formula, theory, remark, E_m(Zn_Mo–V_Mo) along [1-10] [eV], E_m(Zn_Mo–V_Mo) along [11-1] [eV]
"Zn diffusion along the symmetrical [1-10] tilt boundary (Σ = 3, (112) boundary plane) in body-centred cubic Mo", r2SCAN meta-GGA, this method missed its lab check, 1.55, 1.34